| crystal | space group | system | functional | remark | computed widest gap near the Fermi level [eV] | computed gap between filled and empty levels [eV] | measured |
|---|---|---|---|---|---|---|---|
| Cr4CoGaS8 | F-43m | Bi substituting for S (next to 1 Co and 3 Cr), 1 in 32 | HSE | doubtful | 0.713 | 0.713 | - |
| tetragonal La2Zr2O5Te2 | I4/mmm | neutral La on the Zr site, 33-atom cell | MS-B86bl | - | 1.108 | 0.000 | - |
| orthorhombic Cu2HgGeS2Se2 | Fmm2 | Zn substituting for Hg, 1 in 4 | B1WC | - | 0.875 | 0.875 | - |
| Ba3OS2 | P-3m1 | - | GW (G₀W₀@r²SCAN) | - | 3.427 | 3.427 | - |
| Ga6AlN7 | R3m | Si substituting for N (site 1 of 7), 4.76% Si | optB86b-vdW | doubtful: the moment doesn't fit the electron count, so bands are partly filled on this k-mesh | 0.460 | 0.000 | - |
| monoclinic Ga2AlPAs2 | C2 | Pb substituting for Ga (next to 3 As and 1 P), 1 in 12 | HSE | - | 1.096 | 0.000 | - |
| SrO2 | Cmcm | - | HSE | - | 4.452 | 4.452 | - |
| triclinic In6Ga2P3As5 | P1 | - | r²SCAN+D4 | - | 0.508 | 0.508 | - |
| MnB2SnO6 | R-3 | Ni substituting for B, 1 in 8 | r²SCAN+rVV10 | - | 1.755 | 0.000 | - |
| rhombohedral CaTiO3 (calcium titanate) | R-3 | neutral O vacancy, 40-atom cell | HSE12s | - | 3.757 | 2.003 | undoped CaTiO3 (Pnma): band gap = 3.62 eV |
| HgZn5Te6 | R3 | neutral Zn-on-Te antisite (site 2 of 4), 24-atom cell | HSE | - | 0.439 | 0.000 | - |
| HfTe5 (hafnium pentatelluride) | - | neutral Te vacancy (site 2 of 5) in a sheet, 30-atom cell | HISS | - | 0.683 | 0.683 | - |